Relaxed structures from a DFT study of a Si dangling bond (backed by two Si and one O) near the interface of HfSiO4 on Si(001)

They can include metastable forms and reference structures, such as a clean host or a free molecule. Learned potentials proposed many of the starting structures, and made any amorphous part.

A reaction's end (H4Hf19O88Si123, charge +1, net moment 1 μB), relaxed in r2SCAN:
234
Lattice="10.8885 0 0 0 10.8885 0 -1.2979 0.0441 32.6726" pbc="T T T"
O 1.166 3.915 0.057
O 3.59 6.819 0.071
O 9.203 1.432 0.157
Si 0.232 5.229 0.434
Si 4.825 5.772 0.403
Si 5.588 10.235 0.42
Si 10.016 0.092 0.48
Si 8.049 2.52 0.635
Si 2.305 2.882 0.645
Si 7.347 8.593 0.589
Si 2.547 7.928 0.716
H 0.335 0.501 1.47
Si 9.313 4.184 1.71
Si 6.449 1.224 1.752
Si 6.42 6.836 1.805
Si 3.857 4.128 1.851
Si 3.842 9.516 1.859
Si 9.062 9.456 1.918
Si 1.102 6.714 2.038
Si 1.249 1.545 2.197
Si 5.183 2.676 3.14
Si 7.885 5.48 3.091
Si 10.566 8.151 3.216
Si 7.817 0.022 3.278
Si 10.548 2.857 3.285
Si 5.117 8.135 3.287
Si 2.54 10.86 3.3
Si 2.502 5.405 3.351
Si 6.556 4.076 4.492
Si 3.845 1.393 4.622
Si 9.22 1.397 4.592
Si 9.189 6.808 4.568
Si 1.069 9.521 4.573
Si 6.488 9.517 4.631
Si 1.085 4.094 4.676
Si 3.811 6.803 4.687
Si 10.608 0.023 5.925
Si 7.875 2.756 5.944
Si 5.212 5.417 5.941
Si 5.163 0.013 5.991
Si 2.441 2.706 5.991
Si 10.579 5.48 5.959
Si 2.417 8.179 5.979
Si 7.863 8.159 5.969
Si 1.072 1.349 7.341
Si 6.532 1.386 7.317
Si 3.821 4.089 7.306
Si 9.237 4.103 7.327
Si 1.051 6.827 7.324
Si 6.525 6.789 7.346
Si 3.781 9.546 7.343
Si 9.247 9.542 7.287
Si 2.442 5.461 8.644
Si -0.289 2.733 8.685
Si 5.172 2.741 8.672
Si 7.889 5.447 8.716
Si -0.294 8.194 8.671
Si 5.149 8.168 8.691
Si 2.429 10.894 8.719
Si 7.889 10.897 8.653
Si 3.823 1.391 10.033
Si 9.218 1.365 10.034
Si 1.103 4.106 10.022
Si 3.769 6.81 10.047
Si 9.25 6.841 10.046
Si 6.538 9.54 10.034
Si 6.508 4.086 10.069
Si 1.06 9.519 10.062
Si 5.183 0.029 11.385
Si 7.847 2.695 11.421
Si 2.492 2.774 11.383
Si -0.254 5.482 11.371
Si 5.14 5.466 11.409
Si 2.419 8.16 11.434
Si 7.884 8.182 11.421
Si -0.317 10.888 11.382
Si 1.103 1.375 12.632
Si 9.244 4.111 12.663
Si 3.828 9.552 12.721
Si 6.486 1.349 12.848
Si 3.827 4.117 12.827
Si 1.066 6.8 12.826
Si 6.492 6.827 12.768
Si 9.228 9.552 12.802
Si -0.232 2.753 13.929
Si 2.441 0.039 14.005
Si 7.853 5.398 14.044
Si 5.166 8.242 14.144
Si 5.151 2.743 14.24
Si 2.467 5.472 14.205
Si -0.324 8.17 14.166
Si 7.847 10.86 14.212
Si 9.314 1.447 15.296
Si 1.05 4.036 15.417
Si 9.084 6.821 15.434
Si 1.148 9.564 15.401
Si 3.665 1.379 15.505
Si 6.6 4.074 15.575
Si 3.853 6.87 15.553
Si 6.518 9.494 15.687
Si -0.131 0.194 16.609
Si -0.5 5.303 16.588
Si 5.62 5.873 16.717
Si 8.354 2.969 16.795
Si 2.732 8.528 16.823
Si 4.895 10.792 16.827
Si 2.01 2.446 16.884
Si 7.317 7.544 16.889
O 9.359 4.202 17.249
O 0.898 1.275 17.371
O 3.844 9.642 17.523
H 9.98 10.333 17.625
O 0.32 6.183 17.676
O 5.352 0.822 18.111
O 8.193 2.045 18.1
H 5.247 5.515 18.107
O 2.061 8.216 18.283
O 2.372 2.991 18.363
O 7.623 7.543 18.501
Hf 0.571 7.174 19.316
O 3.141 0.651 19.617
Si 4.774 1.007 19.607
O -0.33 0.463 19.837
O 9.899 8.572 19.775
Hf 3.183 9.424 19.888
Hf 8.825 1.736 19.957
Hf 1.506 2.109 19.972
O 9.8 5.896 20.011
O -0.13 3.27 20.145
O 4.147 7.742 20.076
O 5.08 2.456 20.229
O 4.325 5.057 20.249
O 7.498 0.4 20.309
O 1.936 6.264 20.328
O 1.257 9.227 20.341
Hf 8.232 7.301 20.365
O 8.309 3.65 20.455
Si -0.243 9.854 20.506
O 5.19 10.545 20.474
Si 9.702 4.398 20.724
Si 3.51 6.382 20.729
Si 4.23 3.629 21.004
O 2.689 3.179 21.086
O 7.587 8.997 21.276
Si 6.61 10.372 21.443
O 7.03 6.238 21.661
O 1.377 0.961 21.878
O 3.16 9.766 22.049
O 9.318 1.678 22.112
O -0.639 9.919 22.071
O 9.95 4.74 22.3
O 3.621 6.592 22.31
O 9.282 7.37 22.354
O 4.889 3.891 22.497
O 5.726 9.251 22.612
Si 2.658 0.304 22.701
O 6.901 0.572 22.663
O 3.831 1.356 22.913
Si 8.002 1.678 23.125
Si 9.65 6.042 23.227
Hf 7.337 8.012 23.198
Hf -0.193 0.418 23.303
Hf 6.535 5.057 23.317
Hf 4.124 8.204 23.328
O 7.294 3.106 23.384
O 5.727 6.974 23.911
O 2.077 8.004 24.028
O 8.236 5.901 24.055
O 1.839 10.911 24.086
Hf 4.59 2.671 24.189
O 0.033 6.196 24.192
O 8.893 1.012 24.357
O 7.832 9.146 24.67
Si 1.332 6.831 24.89
O 5.65 1.275 25.045
O -0.24 10.041 24.955
O 5.617 4.389 25.17
O 2.432 5.679 25.226
O 3.967 9.25 25.174
O 3.027 3.124 25.317
Hf 1.727 9.457 25.697
Hf 8.852 10.338 25.785
Si 2.528 4.389 26.198
O 0.953 7.704 26.204
Si 5.894 1.096 26.609
Si 4.528 9.282 26.695
O 7.437 0.68 26.937
O 1.067 4.26 26.925
O -1.048 1.2 26.962
O 5.674 8.193 27.056
Hf 5.711 4.427 27.192
O 1.276 10.723 27.165
O 5.03 10.746 27.156
O 5.621 2.501 27.323
O 9.004 9.196 27.399
O 3.58 4.611 27.451
O 3.173 9.072 27.545
O 7.625 4.72 27.735
Si 0.237 0.804 27.805
O 1.107 2.043 28.468
O 5.206 6.15 28.615
Si 5.835 7.652 28.601
Hf 8.427 1.101 28.675
Hf 0.595 4.125 28.772
O 9.568 3.225 28.898
Si 8.496 8.903 28.891
Si 8.638 4.611 28.988
O 7.419 7.677 28.976
O -0.934 5.631 29.065
O -0.548 0.266 29.159
O 3.427 0.853 29.182
O 7.854 10.272 29.466
O 5.237 3.813 29.551
O 1.619 5.771 29.614
O 4.96 8.555 29.601
Hf 3.396 9.756 29.61
Si 2.233 1.748 29.706
Hf 3.683 5.068 29.666
O 7.183 2.075 29.792
O -1.068 8.519 29.812
O 2.379 3.37 29.946
O 1.62 8.878 29.908
O 7.713 4.559 30.334
Si 6.541 3.403 30.418
Hf 0.159 7.032 30.382
O 1.434 0.875 30.825
Hf 0.232 10.152 30.751
O 3.993 5.424 31.564
O 3.797 10.246 31.553
O -0.954 6.11 31.716
H 6.542 8.246 31.914
O -1.254 10.671 31.923
O 6.092 3.194 31.955
O 0.42 8.454 32.053

A reaction's end (H4Hf19O88Si123, charge +1, net moment 1 μB), relaxed in r2SCAN:
234
Lattice="10.8885 0 0 0 10.8885 0 -1.2979 0.0441 32.6726" pbc="T T T"
O 9.209 1.399 0.131
O 1.188 3.906 0.064
O 3.606 6.784 0.132
Si 5.039 6.044 0.245
Si 0.243 5.215 0.428
Si 5.604 10.233 0.423
Si 8.085 2.493 0.612
Si 7.439 8.67 0.604
Si 10.291 0.295 0.676
Si 2.209 2.777 0.689
Si 2.548 7.925 0.731
H 4.614 4.628 0.982
Si 6.47 1.215 1.749
Si 9.326 4.16 1.708
Si 6.513 6.92 1.845
Si 3.841 9.52 1.856
Si 9.167 9.548 1.908
Si 0.996 1.338 2.03
Si 1.085 6.716 2.035
Si 3.666 3.892 2.091
Si 7.898 5.447 3.092
Si 5.207 2.584 3.222
Si 10.546 8.147 3.228
Si 2.453 10.855 3.231
Si 7.837 0.014 3.285
Si 10.571 2.827 3.269
Si 5.112 8.152 3.295
Si 2.47 5.445 3.399
Si 6.552 4.068 4.51
Si 3.779 1.323 4.622
Si 9.217 1.408 4.599
Si 9.183 6.791 4.574
Si 1.067 9.499 4.575
Si 6.495 9.521 4.637
Si 1.064 4.068 4.685
Si 3.827 6.811 4.708
Si 10.602 0.014 5.92
Si 2.431 2.688 5.995
Si 7.873 2.749 5.96
Si 5.209 5.406 5.956
Si 10.566 5.461 5.968
Si 7.856 8.147 5.972
Si 2.413 8.175 5.993
Si 5.134 10.871 5.996
Si 1.06 1.335 7.346
Si 6.509 1.374 7.311
Si 3.811 4.073 7.31
Si 9.229 4.092 7.345
Si 1.043 6.813 7.325
Si 9.242 9.534 7.286
Si 6.522 6.781 7.357
Si 3.774 9.526 7.367
Si 2.433 5.447 8.647
Si 7.875 10.886 8.646
Si -0.296 2.719 8.695
Si 5.163 2.729 8.678
Si 7.884 5.44 8.728
Si -0.301 8.185 8.671
Si 5.144 8.151 8.707
Si 2.419 10.886 8.727
Si 3.815 1.382 10.04
Si 9.204 1.352 10.034
Si 1.095 4.095 10.028
Si 6.533 9.532 10.039
Si 6.5 4.076 10.073
Si 3.76 6.793 10.054
Si 9.245 6.835 10.053
Si 1.051 9.509 10.066
Si 5.176 0.02 11.389
Si 7.839 2.685 11.424
Si 2.485 2.766 11.391
Si -0.261 5.473 11.376
Si 5.132 5.453 11.415
Si 2.41 8.15 11.436
Si 7.879 8.176 11.427
Si -0.328 10.878 11.384
Si 1.092 1.366 12.634
Si 9.236 4.102 12.666
Si 3.82 9.542 12.722
Si 3.82 4.107 12.834
Si 1.06 6.792 12.831
Si 6.485 6.818 12.77
Si 9.222 9.545 12.807
Si 6.479 1.341 12.852
Si -0.24 2.745 13.933
Si 2.433 0.031 14.005
Si 7.846 5.391 14.046
Si 5.159 8.234 14.145
Si 5.146 2.735 14.245
Si 2.461 5.465 14.209
Si -0.329 8.164 14.17
Si 7.841 10.854 14.215
Si 9.308 1.441 15.301
Si 1.043 4.03 15.419
Si 9.079 6.814 15.436
Si 1.143 9.558 15.404
Si 3.658 1.372 15.506
Si 6.595 4.068 15.579
Si 3.848 6.863 15.556
Si 6.511 9.488 15.685
Si -0.135 0.189 16.614
Si -0.505 5.299 16.591
Si 5.617 5.868 16.72
Si 8.349 2.966 16.798
Si 2.729 8.524 16.824
Si 4.89 10.786 16.825
Si 2.004 2.442 16.884
Si 7.312 7.541 16.886
O 9.354 4.199 17.253
O 0.894 1.27 17.375
O 3.841 9.638 17.524
H 9.978 10.327 17.631
O 0.317 6.181 17.677
O 5.35 0.818 18.107
O 8.189 2.044 18.104
H 5.246 5.512 18.111
O 2.058 8.214 18.285
O 2.368 2.99 18.362
O 7.621 7.548 18.498
Hf 0.569 7.175 19.315
O 3.139 0.651 19.614
Si 4.772 1.008 19.602
O -0.329 0.467 19.84
O 9.899 8.578 19.773
Hf 3.181 9.425 19.886
Hf 8.824 1.74 19.959
Hf 1.502 2.107 19.97
O 9.796 5.9 20.008
O -0.132 3.273 20.144
O 4.145 7.743 20.077
O 5.078 2.459 20.217
O 4.318 5.06 20.24
O 7.496 0.407 20.31
O 1.931 6.267 20.332
O 1.257 9.229 20.342
Hf 8.232 7.311 20.36
O 8.307 3.654 20.458
Si -0.243 9.858 20.509
O 5.189 10.549 20.474
Si 9.701 4.403 20.722
Si 3.506 6.385 20.729
Si 4.226 3.631 20.992
O 2.688 3.177 21.083
O 7.589 9.005 21.275
Si 6.609 10.377 21.443
O 7.029 6.246 21.649
O 1.378 0.962 21.879
O 3.159 9.766 22.049
O 9.32 1.68 22.115
O -0.637 9.922 22.074
O 9.953 4.746 22.297
O 3.624 6.592 22.31
O 9.283 7.376 22.349
O 4.892 3.892 22.482
O 5.728 9.258 22.611
Si 2.659 0.304 22.701
O 6.904 0.576 22.664
O 3.837 1.352 22.908
Si 8.004 1.682 23.127
Si 9.651 6.049 23.222
Hf 7.342 8.021 23.199
Hf -0.192 0.421 23.306
Hf 6.538 5.064 23.294
Hf 4.126 8.208 23.325
O 7.294 3.111 23.375
O 5.731 6.98 23.904
O 8.235 5.907 24.047
O 2.08 8.011 24.028
O 1.842 10.917 24.089
Hf 4.603 2.672 24.17
O 0.03 6.208 24.19
O 8.894 1.02 24.362
O 7.842 9.151 24.672
Si 1.332 6.839 24.886
O 5.677 1.294 25.037
O -0.237 10.049 24.961
O 5.625 4.402 25.145
O 2.428 5.678 25.21
O 3.97 9.264 25.163
O 3.039 3.126 25.3
Hf 1.73 9.463 25.703
Hf 8.856 10.346 25.793
Si 2.53 4.387 26.177
O 0.96 7.706 26.204
Si 5.902 1.117 26.604
Si 4.534 9.31 26.682
O 7.436 0.683 26.946
O 1.08 4.254 26.922
O -1.045 1.2 26.978
O 5.702 8.245 27.041
O 5.011 10.783 27.139
Hf 5.744 4.447 27.152
O 1.266 10.71 27.186
O 5.631 2.525 27.312
O 3.593 4.622 27.422
O 9.015 9.211 27.411
O 3.182 9.079 27.533
O 7.65 4.723 27.71
Si 0.237 0.802 27.826
O 1.117 2.044 28.473
O 5.231 6.16 28.533
Si 5.848 7.669 28.574
Hf 8.426 1.107 28.686
Hf 0.6 4.125 28.768
O 9.575 3.231 28.902
Si 8.501 8.916 28.902
Si 8.646 4.618 28.977
O -0.926 5.638 29.049
O 7.426 7.686 28.97
O -0.55 0.283 29.186
O 3.442 0.857 29.185
O 7.854 10.281 29.479
O 5.231 3.836 29.556
Hf 3.693 5.095 29.57
O 1.63 5.778 29.595
O 4.953 8.536 29.584
Hf 3.397 9.756 29.61
Si 2.251 1.756 29.708
O 7.174 2.096 29.774
O -1.07 8.532 29.831
O 2.403 3.386 29.931
O 1.63 8.878 29.908
O 7.711 4.578 30.316
Si 6.54 3.42 30.414
Hf 0.165 7.041 30.368
O 1.455 0.885 30.827
Hf 0.232 10.166 30.777
O 4.122 5.665 31.424
O 3.813 10.225 31.556
O -0.927 6.09 31.705
H 6.571 8.257 31.927
O 6.103 3.205 31.954
O 0.457 8.415 32.04
O -1.119 10.7 32.049

A reaction's end (H4Hf19O88Si123, charge +1, net moment 1 μB), relaxed in r2SCAN:
234
Lattice="10.8885 0 0 0 10.8885 0 -1.2979 0.0441 32.6726" pbc="T T T"
O 1.114 3.865 0.017
O 9.216 1.421 0.154
Si 4.839 5.886 0.326
Si 0.233 5.21 0.417
Si 5.609 10.204 0.427
Si 8.091 2.512 0.622
Si 2.217 2.795 0.631
Si 7.432 8.625 0.603
Si 10.305 0.315 0.668
Si 2.538 7.966 0.693
Si 9.321 4.183 1.716
Si 3.645 4.317 1.674
Si 6.523 1.167 1.751
Si 6.444 6.866 1.79
Si 3.839 9.527 1.858
Si 9.187 9.528 1.873
Si 1.02 1.368 2.014
Si 1.125 6.703 2.022
H 4.887 3.505 2.151
Si 7.887 5.478 3.077
Si 10.569 8.139 3.203
Si 2.451 10.864 3.214
Si 5.375 2.466 3.341
Si 10.582 2.838 3.258
Si 5.125 8.146 3.275
Si 7.887 10.872 3.293
Si 2.498 5.438 3.408
Si 6.603 4.098 4.542
Si 3.748 1.344 4.61
Si 9.244 1.411 4.595
Si 9.192 6.803 4.56
Si 1.077 9.5 4.563
Si 6.503 9.515 4.623
Si 1.074 4.078 4.675
Si 3.845 6.824 4.703
Si 10.621 0.015 5.917
Si 2.432 2.714 6.004
Si 7.906 2.744 5.975
Si 5.217 5.419 5.964
Si 10.578 5.474 5.955
Si 2.426 8.183 5.986
Si 7.869 8.154 5.967
Si 5.154 10.892 5.971
Si 1.073 1.338 7.345
Si 6.519 1.382 7.31
Si 3.823 4.085 7.316
Si 9.254 4.107 7.346
Si 1.053 6.824 7.319
Si 9.252 9.543 7.281
Si 6.54 6.79 7.357
Si 3.786 9.544 7.351
Si 2.439 5.46 8.646
Si 7.884 10.891 8.645
Si -0.281 2.725 8.695
Si 5.174 2.737 8.678
Si 7.897 5.446 8.729
Si -0.292 8.193 8.667
Si 5.157 8.166 8.696
Si 2.434 10.893 8.725
Si 3.826 1.389 10.04
Si 9.213 1.36 10.031
Si 1.107 4.103 10.028
Si 3.77 6.807 10.047
Si 6.543 9.538 10.038
Si 6.511 4.083 10.073
Si 9.257 6.843 10.052
Si 1.062 9.515 10.062
Si 5.185 0.025 11.389
Si 7.848 2.69 11.424
Si 2.495 2.772 11.39
Si -0.252 5.479 11.375
Si 5.14 5.463 11.41
Si 2.419 8.157 11.435
Si 7.888 8.18 11.426
Si -0.319 10.884 11.38
Si 1.101 1.372 12.631
Si 9.245 4.107 12.664
Si 3.828 9.548 12.722
Si 3.829 4.115 12.831
Si 1.068 6.796 12.829
Si 6.492 6.824 12.768
Si 9.23 9.55 12.805
Si 6.487 1.346 12.85
Si -0.232 2.749 13.93
Si 2.439 0.035 14.004
Si 7.852 5.394 14.044
Si 5.165 8.238 14.145
Si 5.152 2.739 14.242
Si 2.468 5.469 14.208
Si -0.323 8.166 14.168
Si 7.847 10.856 14.213
Si 9.314 1.444 15.296
Si 1.05 4.033 15.418
Si 9.084 6.818 15.434
Si 1.148 9.56 15.401
Si 3.664 1.376 15.504
Si 6.6 4.071 15.577
Si 3.853 6.867 15.555
Si 6.517 9.491 15.687
Si -0.133 0.189 16.608
Si -0.501 5.3 16.588
Si 5.621 5.87 16.718
Si 8.354 2.965 16.795
Si 2.73 8.525 16.825
Si 4.893 10.788 16.825
Si 2.008 2.442 16.885
Si 7.316 7.542 16.888
O 9.358 4.199 17.249
O 0.899 1.268 17.367
O 3.843 9.639 17.52
H 9.979 10.326 17.624
O 0.319 6.181 17.674
O 5.349 0.819 18.108
O 8.19 2.041 18.097
H 5.249 5.511 18.108
O 2.058 8.215 18.283
O 2.368 2.988 18.363
O 7.621 7.543 18.499
Hf 0.567 7.173 19.315
O 3.137 0.649 19.613
Si 4.77 1.006 19.604
O -0.332 0.462 19.834
O 9.896 8.573 19.771
Hf 3.18 9.424 19.894
Hf 8.821 1.733 19.956
Hf 1.502 2.107 19.975
O 9.796 5.895 20.007
O -0.131 3.27 20.143
O 4.145 7.741 20.075
O 5.076 2.456 20.222
O 4.319 5.057 20.245
O 7.493 0.399 20.306
O 1.932 6.265 20.329
O 1.253 9.225 20.34
O 8.306 3.649 20.449
Hf 8.229 7.302 20.365
Si -0.247 9.854 20.505
O 5.185 10.545 20.474
Si 9.699 4.398 20.721
Si 3.506 6.383 20.729
Si 4.227 3.628 20.999
O 2.687 3.178 21.086
O 7.583 8.998 21.275
Si 6.604 10.373 21.443
O 7.027 6.238 21.655
O 1.374 0.959 21.877
O 3.155 9.764 22.05
O 9.316 1.676 22.107
O -0.643 9.919 22.069
O 9.945 4.74 22.296
O 3.62 6.592 22.309
O 9.279 7.37 22.35
O 4.889 3.89 22.491
O 5.722 9.254 22.612
Si 2.654 0.303 22.703
O 6.897 0.577 22.659
O 3.829 1.354 22.908
Si 8.001 1.68 23.122
Si 9.647 6.043 23.223
Hf 7.334 8.014 23.198
Hf -0.197 0.415 23.304
Hf 6.535 5.056 23.311
Hf 4.121 8.203 23.331
O 7.304 3.114 23.374
O 5.724 6.975 23.909
O 2.071 8.004 24.024
O 8.233 5.905 24.052
O 1.836 10.913 24.089
Hf 4.58 2.675 24.182
O 0.028 6.196 24.189
O 8.892 1.014 24.354
O 7.83 9.151 24.665
Si 1.329 6.83 24.885
O 5.659 1.295 25.034
O -0.244 10.039 24.953
O 5.614 4.392 25.158
O 2.429 5.676 25.215
O 3.956 9.246 25.176
O 3.016 3.121 25.31
Hf 1.721 9.454 25.702
Hf 8.849 10.339 25.788
Si 2.522 4.388 26.191
O 0.954 7.698 26.203
Si 5.894 1.107 26.598
Si 4.52 9.295 26.696
O 7.431 0.678 26.932
O 1.066 4.266 26.924
O -1.056 1.203 26.956
O 5.674 8.216 27.057
O 5.015 10.765 27.131
Hf 5.721 4.435 27.18
O 1.247 10.698 27.181
O 5.628 2.51 27.316
O 3.583 4.61 27.436
O 8.996 9.192 27.396
O 3.167 9.081 27.55
O 7.629 4.727 27.733
Si 0.224 0.805 27.807
O 1.112 2.04 28.449
O 5.205 6.153 28.585
Si 5.827 7.658 28.596
Hf 8.414 1.109 28.675
Hf 0.592 4.123 28.771
O 9.566 3.23 28.897
Si 8.486 8.906 28.891
Si 8.639 4.618 28.989
O 7.408 7.682 28.979
O -0.932 5.637 29.063
O -0.569 0.289 29.163
O 3.441 0.841 29.163
O 7.847 10.277 29.462
O 5.238 3.822 29.552
Hf 3.681 5.071 29.63
O 1.621 5.767 29.605
O 4.939 8.543 29.601
Hf 3.376 9.748 29.629
Si 2.246 1.739 29.68
O 7.175 2.084 29.788
O -1.078 8.527 29.812
O 2.389 3.363 29.926
O 1.614 8.844 29.938
O 7.712 4.566 30.335
Si 6.539 3.41 30.422
Hf 0.175 7.052 30.374
O 1.458 0.849 30.789
Hf 0.198 10.164 30.756
O 4.019 5.478 31.519
O 3.82 10.244 31.562
O -0.927 6.107 31.714
H 6.56 8.257 31.911
O 6.096 3.194 31.963
O -1.137 10.766 32.009
O 0.364 8.469 32.062
O 2.324 6.983 32.648

A reaction's end (H4Hf19O88Si123, charge +1, net moment 1 μB), relaxed in r2SCAN:
234
Lattice="10.8885 0 0 0 10.8885 0 -1.2979 0.0441 32.6726" pbc="T T T"
O 9.246 1.433 0.137
O 1.205 3.939 0.059
O 3.598 6.82 0.073
Si 0.254 5.229 0.44
Si 4.831 5.775 0.423
Si 5.629 10.248 0.432
Si 8.105 2.507 0.621
Si 7.436 8.653 0.607
Si 10.352 0.352 0.679
Si 2.282 2.885 0.734
Si 2.553 7.929 0.713
Si 9.332 4.187 1.718
Si 6.483 1.241 1.752
Si 6.456 6.878 1.78
Si 3.846 9.533 1.842
Si 3.848 4.152 1.889
Si 9.191 9.572 1.868
Si 1.043 1.417 2.035
Si 1.106 6.729 2.049
Si 5.193 2.687 3.138
Si 7.891 5.493 3.075
Si 10.56 8.175 3.209
Si 2.469 10.888 3.218
Si 7.857 0.028 3.266
Si 10.58 2.852 3.278
Si 5.128 8.154 3.268
Si 2.508 5.429 3.371
Si 6.565 4.089 4.481
Si 3.808 1.388 4.562
Si 9.225 1.427 4.585
Si 9.193 6.82 4.551
Si 1.082 9.527 4.554
Si 6.503 9.535 4.605
Si 1.082 4.105 4.671
Si 3.825 6.829 4.681
Si 5.147 0.026 5.95
Si 10.613 0.034 5.906
Si 7.877 2.771 5.943
Si 5.219 5.429 5.931
Si 2.446 2.711 5.972
Si 10.576 5.492 5.951
Si 2.424 8.198 5.974
Si 7.865 8.17 5.955
Si 1.075 1.357 7.322
Si 6.518 1.394 7.287
Si 3.824 4.095 7.285
Si 9.239 4.115 7.319
Si 1.054 6.839 7.307
Si 6.531 6.8 7.331
Si 3.789 9.561 7.327
Si 9.251 9.553 7.267
Si 7.882 0.016 8.633
Si 2.444 5.467 8.633
Si 2.431 0.016 8.71
Si -0.286 2.739 8.677
Si 5.17 2.747 8.664
Si 7.89 5.457 8.714
Si -0.293 8.205 8.662
Si 5.152 8.178 8.683
Si 3.822 1.397 10.021
Si 9.214 1.37 10.014
Si 1.105 4.112 10.006
Si 3.772 6.817 10.03
Si 9.252 6.851 10.034
Si 1.064 9.526 10.047
Si 6.539 9.548 10.019
Si 6.509 4.091 10.055
Si 5.181 0.033 11.382
Si 7.849 2.698 11.416
Si 2.49 2.78 11.384
Si -0.253 5.486 11.366
Si 5.139 5.469 11.406
Si 2.421 8.165 11.43
Si 7.883 8.188 11.418
Si -0.321 10.892 11.376
Si 1.101 1.375 12.622
Si 9.245 4.116 12.651
Si 3.83 9.554 12.714
Si 6.484 1.353 12.836
Si 3.828 4.12 12.82
Si 1.069 6.801 12.815
Si 6.489 6.833 12.758
Si 9.227 9.553 12.791
Si -0.235 2.755 13.937
Si 2.437 0.041 14.013
Si 7.854 5.399 14.047
Si 5.151 2.744 14.242
Si 2.468 5.476 14.208
Si -0.323 8.168 14.163
Si 5.164 8.242 14.151
Si 7.842 10.859 14.207
Si 9.309 1.439 15.285
Si 1.058 4.034 15.412
Si 9.085 6.824 15.428
Si 1.145 9.556 15.395
Si 3.667 1.385 15.502
Si 6.601 4.074 15.573
Si 3.851 6.87 15.557
Si 6.522 9.493 15.682
Si -0.143 0.181 16.602
Si -0.496 5.304 16.595
Si 5.618 5.867 16.723
Si 8.359 2.958 16.804
Si 2.728 8.531 16.837
Si 4.894 10.792 16.832
Si 2.002 2.438 16.9
Si 7.32 7.539 16.902
O 9.365 4.196 17.238
O 0.891 1.262 17.339
O 3.845 9.642 17.505
H 9.971 10.325 17.623
O 0.321 6.19 17.671
O 5.352 0.817 18.115
O 8.208 2.031 18.1
H 5.243 5.504 18.111
O 2.052 8.224 18.289
O 2.357 2.972 18.378
O 7.627 7.537 18.505
Hf 0.573 7.171 19.328
O 3.142 0.643 19.621
Si 4.775 1 19.615
O -0.316 0.449 19.842
O 9.902 8.567 19.777
Hf 3.186 9.424 19.942
Hf 8.833 1.716 19.973
Hf 1.513 2.104 20.02
O 9.806 5.886 20.007
O 4.148 7.735 20.068
O 5.083 2.45 20.23
O -0.118 3.265 20.156
O 4.335 5.048 20.249
O 7.497 0.386 20.306
O 1.945 6.251 20.318
O 8.316 3.636 20.439
Hf 8.233 7.289 20.385
O 1.257 9.202 20.366
Si -0.241 9.842 20.522
O 5.19 10.539 20.482
Si 9.703 4.389 20.726
Si 3.517 6.374 20.729
Si 4.246 3.626 21.017
O 2.702 3.183 21.108
O 7.59 8.99 21.282
Si 6.612 10.363 21.455
O 7.039 6.225 21.662
O 1.385 0.949 21.896
O 9.327 1.661 22.107
O 3.162 9.763 22.067
O -0.639 9.91 22.081
O 9.941 4.732 22.3
O 3.622 6.585 22.307
O 9.29 7.362 22.347
O 4.906 3.884 22.506
O 5.728 9.246 22.616
Si 2.664 0.301 22.733
O 6.908 0.575 22.66
O 3.834 1.356 22.919
Si 8.017 1.671 23.129
Si 9.657 6.038 23.228
Hf 7.342 8.005 23.211
Hf -0.188 0.394 23.333
Hf 6.551 5.037 23.344
Hf 4.132 8.187 23.347
O 7.344 3.117 23.375
O 5.732 6.966 23.915
O 2.081 7.995 24.028
O 8.245 5.914 24.063
O 1.847 10.907 24.117
Hf 4.566 2.684 24.209
O 0.045 6.185 24.18
O 8.904 0.998 24.356
O 7.833 9.151 24.667
Si 1.343 6.817 24.885
O 5.672 1.307 25.02
O -0.238 10.019 24.964
O 5.617 4.383 25.169
O 2.443 5.662 25.21
O 3.972 9.218 25.174
O 3.002 3.11 25.333
Hf 1.743 9.429 25.738
Hf 8.858 10.324 25.809
Si 2.521 4.389 26.209
O 0.964 7.674 26.208
Si 5.907 1.1 26.584
Si 4.532 9.271 26.698
O 7.445 0.685 26.92
O -1.056 1.177 26.95
O 1.06 4.281 26.93
O 5.657 8.167 27.07
O 5.061 10.733 27.091
Hf 5.708 4.426 27.218
O 1.198 10.618 27.235
O 5.622 2.498 27.306
O 3.582 4.61 27.448
O 8.974 9.168 27.409
O 3.161 9.099 27.528
O 7.624 4.721 27.735
Si 0.206 0.778 27.823
O 1.134 2.018 28.391
O 5.184 6.146 28.644
Si 5.799 7.652 28.628
Hf 8.403 1.105 28.681
Hf 0.597 4.096 28.777
O 9.567 3.212 28.886
Si 8.467 8.894 28.91
Si 8.646 4.606 28.985
O 7.381 7.679 29.01
O 3.542 0.847 29.056
O -0.923 5.617 29.056
O -0.594 0.312 29.189
O 5.251 3.812 29.542
O 7.837 10.272 29.468
Si 2.314 1.698 29.571
O 1.62 5.719 29.636
O 4.903 8.569 29.592
Hf 3.676 5.047 29.692
Hf 3.344 9.779 29.655
O 7.172 2.079 29.792
O -1.088 8.515 29.822
O 2.408 3.31 29.892
O 1.611 8.771 29.922
O 7.723 4.559 30.33
Si 6.548 3.408 30.427
Hf 0.177 7.02 30.383
O 1.581 0.667 30.6
Hf 0.196 10.102 30.733
O 3.982 5.388 31.584
O 3.845 10.265 31.56
O -0.949 6.105 31.715
H 6.567 8.291 31.914
O 6.11 3.203 31.963
O -1.036 10.795 32.045
O 0.404 8.428 32.056
H 1.688 2.219 32.321
